DFT results

r2SCAN on HSE06 geometries predicts that F on O's site next to F on O's site in monoclinic ZrO2 in P21/c (charge +1, spin 1/2, on the O site with 3 Zr at a mean 2.09 Å and the O site with 3 Zr at a mean 2.09 Å, about C1 symmetry, nucleus: Zr with 7 O at 2.07 to 2.30 Å, 3.33 Å from the atom with the most spin) (remark: not checked against measurements) has a quadrupole interaction constant eQV_zz/h for zirconium-91 of -21.0 MHz.
HSE06 predicts that aluminum at the zirconium position complexed with scandium at the hafnium position in HfZrO4 in Pc (polar orthorhombic phase, Hf and Zr in alternate (001) planes, charge -1, spin 1/2, about C1 symmetry, nucleus: Zr with 7 O at 2.01 to 2.41 Å, 2.41 Å from the atom with the most spin) (remark: this charge is never the stable one) has a quadrupole interaction constant eQV_zz/h for zirconium-91 of -35.9 MHz, a ηQ of 0.73, an atomic spin population (Voronoi partitioning) of -0.010 electrons, an atomic s spin population ρs (PAW sphere) of -0.002 electrons and a Nd↑ − Nd↓ in the atom's PAW sphere of -0.007 electrons.